Calculated properties

## CO2 (space group Pnma, no. 62)
rVV10 results
lowest optical phonon at the zone centre (negative if imaginary): 46.58 cm⁻¹

## ScY4N5 (space group I4/m, no. 87)
DFT (PBEsol) results
remark: doubtful: two programs disagree under PBEsol
lowest optical phonon at the zone centre (negative if imaginary): -91.65 cm⁻¹

## In3Al3P5As (space group P3m1)
r2SCAN meta-GGA results
lowest optical phonon at the zone centre (negative if imaginary): 38.30 cm⁻¹
mean lattice thermal conductivity at 300 K: 24.21 W/(m K)
lattice thermal conductivity across the c axis at 300 K: 30.53 W/(m K)
mean lattice thermal conductivity at 300 K with a single isotope of each element: 24.27 W/(m K)

## Mg7S3SeTe3 (space group R3m)
PET-OMat-S (machine-learned potential) results
lowest optical phonon at the zone centre (negative if imaginary): 22.04 cm⁻¹

## SrInGaSnO6 (space group R3, no. 146)
r2SCAN meta-GGA results
lowest optical phonon at the zone centre (negative if imaginary): 126.4 cm⁻¹
mean electronic relative permittivity: 4.098
long-wavelength refractive index (mean over directions): 2.024
birefringence (extraordinary less ordinary index): -0.029

## HfTi3Si2C6 (space group P3m1, no. 156), -0.75% equibiaxial strain in (0001)
DFT (PBEsol) results
lowest optical phonon at the zone centre (negative if imaginary): 19.19 cm⁻¹

## C15 NbCr2 (space group Fd-3m, no. 227)
DFT (PBEsol) results
lowest optical phonon at the zone centre (negative if imaginary): 195.2 cm⁻¹

## GaAl2As2Sb (space group P3m1, no. 156)
DFT (PBEsol) results
lowest optical phonon at the zone centre (negative if imaginary): 47.49 cm⁻¹
mean lattice thermal conductivity at 300 K: 22.80 W/(m K)
lattice thermal conductivity across the c axis at 300 K: 24.81 W/(m K)
lattice thermal conductivity along the c axis at 300 K: 18.77 W/(m K)
mean lattice thermal conductivity at 300 K with a single isotope of each element: 23.11 W/(m K)

## YB (space group Cmcm, no. 63)
HSE06 hybrid DFT results
lowest optical phonon at the zone centre (negative if imaginary): 135.1 cm⁻¹

## ScZr2Al (space group P4/mmm, no. 123)
HSE06 hybrid DFT results
lowest optical phonon at the zone centre (negative if imaginary): 130.2 cm⁻¹

## LaNbSe4 (space group P2/c, no. 13)
DFT (PBEsol) results
lowest optical phonon at the zone centre (negative if imaginary): 34.58 cm⁻¹

## cubic Li3Sb, applied [110]–[001] shear of +3.6%
AM05 results
lowest optical phonon at the zone centre (negative if imaginary): 167.7 cm⁻¹

## NaKAuAs (space group Ama2, no. 40)
HSEsol+SOC results
lowest optical phonon at the zone centre (negative if imaginary): 51.78 cm⁻¹

## RbMg4PAs2 (space group P4/mmm)
DFT (PBEsol) results
lowest optical phonon at the zone centre (negative if imaginary): 42.84 cm⁻¹

## CdZn2Se3 (space group P31m, no. 157)
DFT (PBEsol) results
lowest optical phonon at the zone centre (negative if imaginary): 43.31 cm⁻¹
mean lattice thermal conductivity at 300 K: 5.826 W/(m K)
lattice thermal conductivity across the c axis at 300 K: 5.667 W/(m K)
lattice thermal conductivity along the c axis at 300 K: 6.145 W/(m K)
mean lattice thermal conductivity at 300 K with a single isotope of each element: 5.949 W/(m K)

## TiAlO3 (space group R-3), on the lattice of TiRuO3
MACE-MPA-0 (machine-learned potential) results
remark: doubtful: it relaxed to a cell whose proportions differ from the given one's by over 8%
lowest optical phonon at the zone centre (negative if imaginary): 120.9 cm⁻¹